* α-GaPO4: r2SCAN formation enthalpy -2.31 eV/atom; vs experiment: formation enthalpy = -1413 kJ/mol, or -2.441 eV/atom (trigonal)
* CsGaSe2-mC16 in #15: r2SCAN+rVV10 density 4.50 g/cc, E_compound − E_competing phases 24 meV/atom, E_coh 3.46 eV/atom
* GaN: GaN with 1 In, 2 N and 1 Si added, and 2 Ga removed, in charge state +1, structure 960c1d: r2SCAN E − E_initial -2.58 eV
* GaAs (dopant: Ge, doping level: 1×10¹³/cm³, strain: −0.31%): VASP (r2SCAN) EB 28.3 meV, root mean square (RMS) radius 3.53 nm, carrier freeze-out point 36.0 K
* zinc-blende BePo in F-43m: r2SCAN density 7.16 g/cc, E_compound − E_competing phases -115 meV/atom, E_coh 3.11 eV/atom; vs experiment: density = 7.3 g/cm³ (sphalerite)
* tetragonal HgCdGeS4 in #82: r2SCAN+rVV10 density 5.23 g/cc, E_compound − E_competing phases 6 meV/atom, E_coh 3.10 eV/atom
* (001) tetragonal Hf2Bi surface in #139, another termination: r2SCAN+rVV10 surface energy γ 1.40 J/m²
* orthorhombic SrLaAl4 in #44: r2SCAN theoretical band gap Eg 0.00 eV